Simulation summary

| Crystal | System | Method | d(Cl–Al) of the new bond in the product [Å] |
|---|---|---|---|
| 6-fold site of α-AlF3(01-12) | ligand transfer F* + NbCl5 → Cl* + NbFCl4, which hands Cl to a top Al atom (originally bonded to 6 F), surface unit cell of 1.92 nm² | r2SCAN+rVV10 | 2.14 |